Calculated properties

Calculations on O3Rb3Tc (Cmcm) with r²SCAN yield an electron density of states mass of 23 m_e, an effective density of conduction states at 300 K of 2.8e+21 per cm³, a distance to the next conduction band of its spin of 0.11 eV, a hole mass of 25 m_e, a hole density of states mass of 16 m_e and an effective density of valence states at 300 K of 1.6e+21 per cm³.

With r²SCAN, we obtain for SmF3 (Pnma) an electron density of states mass of 5.4 m_e, an effective density of conduction states at 300 K of 3.1e+20 per cm³, a distance to the next conduction band of 0.00 eV, a hole mass of 10 m_e, a hole density of states mass of 22 m_e and an effective density of valence states at 300 K of 2.5e+21 per cm³.

Calculations on Cs2SrCrCl6 (I4/mmm) with r²SCAN+U+rVV10 yield an electron density of states mass of 4.3 m_e, an effective density of conduction states at 300 K of 2.2e+20 per cm³, a distance to the next conduction band of its spin of 2.03 eV, a hole mass of 2.3 m_e, a hole density of states mass of 5.0 m_e and an effective density of valence states at 300 K of 2.8e+20 per cm³.

Calculations on CCrNaO7S (P21) with r²SCAN+U yield an electron density of states mass of 9.1 m_e, an effective density of conduction states at 300 K of 6.9e+20 per cm³, a distance to the next conduction band of its spin of 0.12 eV, a hole mass of 13 m_e, a hole density of states mass of 13 m_e and an effective density of valence states at 300 K of 1.2e+21 per cm³.

Calculations on C10H22N4O8 (P1) with r²SCAN+rVV10 yield an electron density of states mass of 8.9 m_e, an effective density of conduction states at 300 K of 6.7e+20 per cm³, a distance to the next conduction band of 2.60 eV, a hole mass of 46 m_e, a hole density of states mass of 23 m_e and an effective density of valence states at 300 K of 2.7e+21 per cm³.

Calculations on CsOH·3H2O (P21/c) with r²SCAN+rVV10 yield an electron density of states mass of 0.46 m_e, an effective density of conduction states at 300 K of 7.9e+18 per cm³, a distance to the next conduction band of 1.48 eV, a hole mass of 9.3 m_e, a hole density of states mass of 11 m_e and an effective density of valence states at 300 K of 9.5e+20 per cm³.

With r²SCAN+rVV10, we obtain for C8H12N8O5 (P-1) an electron density of states mass of 5.8 m_e, an effective density of conduction states at 300 K of 3.5e+20 per cm³, a distance to the next conduction band of 0.04 eV, a hole mass of 11 m_e, a hole density of states mass of 9.9 m_e and an effective density of valence states at 300 K of 7.8e+20 per cm³.

Calculations on Ba2BiO6Yb (R-3) with r²SCAN yield an electron density of states mass of 7.6 m_e, an effective density of conduction states at 300 K of 5.2e+20 per cm³, a distance to the next conduction band of its spin of 1.13 eV, a hole mass of 3.2 m_e, a hole density of states mass of 4.5 m_e and an effective density of valence states at 300 K of 2.4e+20 per cm³.